N vacancy near the Si₃N₄/polar-GaN interfaces, depth 6.0 Å in GaN, interface 2 = N-polar (0001̄) GaN meeting Si₃N₄, 4 Ga nearest neighbours by HSE06 (remark: one site in one model; this method missed its lab check; includes rebonding) → vertical CTL from q = 0 to q = -1 with respect to the GaN VBM 3.82 eV, Franck-Condon relaxation energy in charge state -1 after the vertical transition from 0 0.71 eV, vertical CTL from q = -1 to q = 0 with respect to the GaN VBM 2.32 eV, Franck-Condon relaxation energy in charge state 0 after the vertical transition from -1 0.79 eV, ΔQ between the relaxed geometries of charge states 0 and -1 7.6 amu^½ Å